Computed values

C6H6 overlayer on Ru(10-15), slab area 1.35 × 10⁻¹⁴ cm² per cell / r2SCAN+rVV10//rev-vdW-DF2 (remark: not checked against measurements) / mean adsorption energy (per adsorbate, negative for favorable adsorption) at a surface density of 0.7 nm⁻²: -2.88 eV / mean adsorption energy (per adsorbate, negative for favorable adsorption) at a surface density of 1.5 nm⁻²: -2.83 eV / mean adsorption energy (per adsorbate, negative for favorable adsorption) at a surface density of 2.2 nm⁻²: -2.64 eV / mean adsorption energy (per adsorbate, negative for favorable adsorption) at a surface density of 3.0 nm⁻²: -2.45 eV
N(CH3)3 overlayer on Mo(110), slab area 1.12 × 10⁻¹⁴ cm² per cell / RPBE//rev-vdW-DF2 / mean adsorption energy (per adsorbate, negative for favorable adsorption) at a surface density of 0.9 nm⁻²: -0.13 eV / mean adsorption energy (per adsorbate, negative for favorable adsorption) at a surface density of 1.8 nm⁻²: -0.04 eV / mean adsorption energy (per adsorbate, negative for favorable adsorption) at a surface density of 2.7 nm⁻²: 0.19 eV / mean adsorption energy (per adsorbate, negative for favorable adsorption) at a surface density of 3.6 nm⁻²: 0.49 eV